First-principles data

## Ge3SSeTe (Cm), (010) surface, 6.0 Å film
PW91 results
ionization energy: 5.08 eV

## PdNiGeSi (#25)
DFT (PBEsol) results
a-axis lattice constant: 3.238 angstrom
b-axis lattice constant: 3.338 angstrom
length of lattice vector c: 4.963 angstrom

## Li4SiO4 (#63)
DFT (PBE) results
m_h* (harmonic average over directions): 2.790 mₑ
G_Hill: 55.84 GPa
VRH Young's modulus: 139.2 GPa
ω_max(Γ) of the simulation cell: 901.9 cm^-1
Poisson's ratio from the Hill-averaged bulk and shear moduli: 0.246
longitudinal acoustic velocity (polycrystalline average): 8.316 km s⁻¹
expt.: Li4SiO4 (P21/m): Young's modulus = 138 GPa (ceramic), Poisson's ratio = 0.24 (polycrystal, 293 K, 10% porosity)

## YSc4N5 (R-3m), O substituting for N (site 2 of 3), 1 in 15
DFT (PBEsol) results
a-axis lattice constant: 3.213 angstrom
length of lattice vector c: 39.41 angstrom
avg. dopant–NN distance (6 neighbors): 2.298 angstrom
volumetric strain based on volume per atom: -0.263 %